Q: What does transition-state theory on HSE06-D3(BJ)//r2SCAN+rVV10 give for the reaction O-H* + Ru(EtCp)2 → O-Ru(EtCp)* + EtCpH (Ru(EtCp)2 = bis(ethylcyclopentadienyl)ruthenium) at a full inhibitor layer of (dimethylamino)trimethylsilane (bound by SiMe3(NMe2) + H* → SiC3H9* + C2H7N; 3.9 per nm²) on a-Ta2O5 (4.7 OH/nm²) (10 Pa gas pressure, 1.27 nm² cell) (remark: not checked against measurements; crowded by its periodic images; from a constrained structure, not a true saddle; one patch of a glass that a learned potential made; the final products' energy is unknown; the slab has a lower form; with estimated vibrations)?
A: The log10 of the net turnover frequency in s⁻¹ at 150 °C, neglecting competing reactions is -78.4, the log10 of the net turnover frequency in s⁻¹ at 250 °C, neglecting competing reactions is -63.8 and the log10 of the net turnover frequency in s⁻¹ at 350 °C, neglecting competing reactions is -54.0.